optPBE-vdW gives Cu6In2BiSb [P-6m2] an E_f of 0.19 eV per atom. GAM gives VSiP [P4/nmm] an E_f of -0.60 eV per atom. PBEsol predicts that ZrTiFe2Ir2Ga2 [I-4] has an E_f of -0.51 eV per atom. PET-OMat-S (machine-learned potential) predicts that MnNiSn [F-43m] has an E_f of -0.10 eV per atom. PBEsol predicts that CsZnP [P-6m2] has an E_f of -0.41 eV per atom. r2SCAN+rVV10 gives Ta3C [Cmcm] (remark: doubtful: it includes the strain energy of another functional's geometry) an E_f of -0.15 eV per atom. HSE06 gives MgSc2GeO6 [P-6m2] an E_f of -2.84 eV per atom. PET-OMat-S (machine-learned potential) predicts that Ru4Cu2NiAl7 [C2/m] has an E_f of -0.57 eV per atom. HSE06 predicts that TaVB4 [Pmma] has an E_f of -0.73 eV per atom. HSE06 gives Pb2SnZnS4 [Pm] an E_f of -0.51 eV per atom. MACE-MPA-0 (machine-learned potential) gives Ba2TcO4 [I4/mmm] an E_f of -2.33 eV per atom. PBEsol gives Ba4CoCuSi6 [Fmm2] an E_f of -0.42 eV per atom.